Computed values

Calculations on tetragonal (P42/nmc) HfO2 with Sr on 3.12% of the cation sites and Mo on 3.12% of the cation sites (stress-free, one quasi-random Hf30SrMoO64 cell) with r2SCAN+rVV10 (remark: the tetragonal cell is distorted, and is tetragonal only on average; the cell is held, and may deform if free) yield an effective infrared-active mode frequency of 200 1/cm.